Calculated properties

Crystal & Symmetry & Method & Remark & Enthalpy of formation [eV atom⁻¹] \\
\hline
Mo2 Nb3 Rh1 & P4/mmm, no. 123 & rSCAN & doubtful: it includes the strain energy of another functional's geometry & -0.23 \\
Mg2Cd2STe3 & Pmm2 & MACE-MPA-0 (machine-learned potential) & - & -0.76 \\
CaMoN2 & P63/mmc & PBEsol & - & -1.09 \\
Ga2Al2P3Sb & C2 & PET-OMAD-S (machine-learned potential) & - & -0.36 \\
As1 Bi2 Mg2 P1 & C2, no. 5 & PBEsol & - & -0.17 \\
Au1 Ir1 Se2 & R$\bar{3}$m, no. 166 & r2SCAN & - & -0.28 \\
Pd2P & Fm-3m & r2SCAN & - & -0.44 \\
Hf1 Mo2 Ta1 & P4/mmm, no. 123 & TPSS & - & -0.08 \\
Fe1 Ge3 Ir4 & P4/mmm, no. 123 & r2SCAN & doubtful & 0.03 \\
Ge2 Pd3 & P$\bar{3}$m1, no. 164 & HSE06 & - & -0.47 \\
Ag1 Sn2 Te3 & Immm, no. 71 & PBEsol & - & -0.20 \\
Al3 Rh1 Ta2 & P6$_3$/mmc, no. 194 & mBEEF & - & -0.62 \\
C5 Si1 Ti4 W2 & P3m1, no. 156 & PET-OMat-S (machine-learned potential) & - & -0.24 \\
Ag1 Au1 Ca2 & Amm2, no. 38 & r2SCAN & - & -0.58 \\
As1 Bi3 K1 Rb3 Sr4 & I4mm, no. 107 & r2SCAN & - & -0.88 \\
Au1 Y1 & P6$_3$/mmc, no. 194 & PBEsol & - & -0.72 \\
Si1 Ta1 & I4$_1$md, no. 109 & PBEsol+SOC & doubtful: it includes the strain energy of another functional's geometry & -0.18 \\
Cd2 Hg2 Mg1 S5 & R3m, no. 160 & PET-OMat-S (machine-learned potential) & - & -0.59 \\
MnCr2S4 & P-1 & OFR2 & doubtful: it includes the strain energy of another functional's geometry & -0.89 \\
Al1 B1 Ga2 Sb4 & P3m1, no. 156 & r2SCAN & - & 0.04 \\
La2 Ni1 Zn1 & Amm2, no. 38 & HSE06 & - & -0.27 \\
In2 Pt2 Sr1 & I4/mmm, no. 139 & PBEsol & - & -0.67 \\
CaAlYZn & P4mm & LAK & doubtful: it includes the strain energy of another functional's geometry & -0.31 \\
Br2 Hf1 Se2 & C2/m, no. 12 & r2SCAN+D3(BJ)-ATM & - & -1.35 \\
Al1 Au3 Pd4 & I4/mmm, no. 139 & HSE06 & - & -0.46 \\
Ti2Au2InGa3 & Fmmm & r2SCAN+SOC & - & -0.38 \\
Ge2 Si3 & Cm, no. 8 & vdW-DF2 & - & 0.03 \\
Ga1 In3 N5 Sc1 & R3m, no. 160 & LDA & doubtful: it includes the strain energy of another functional's geometry & -0.62 \\
Cd1 K2 S4 Sn1 & C2, no. 5 & r2SCAN+D3(BJ) & - & -1.10 \\
ZrCuIn2 & P4/mmm & MACE-MPA-0 (machine-learned potential) & - & -0.21 \\
F6 Ge1 Mg1 & Fm$\bar{3}$m, no. 225 & LDA & doubtful: it includes the strain energy of another functional's geometry & -3.10 \\
Al5 Pt1 Ti1 & P4/mmm, no. 123 & LDA & doubtful: it includes the strain energy of another functional's geometry & -0.54 \\